Within DFT-r2SCAN, NaCuPO4 (space group P2_12_12_1) (at 300 K) is found to have a frequency below which phonons contribute 50% of κ_L in 100 nm grains of 60 1/cm and a frequency below which phonons contribute 90% of κ_L in 100 nm grains of 195 1/cm. Ba2GeN2 (space group Cmce) (at 300 K) was studied in DFT-r2SCAN, where its cubic-to-harmonic force ratio in percent at classical thermal displacements equals 23, its percent 4-phonon contribution to τ⁻¹ of heat-carrying phonons equals 14 and its coherence contribution to lattice thermal conductivity in percent equals 17.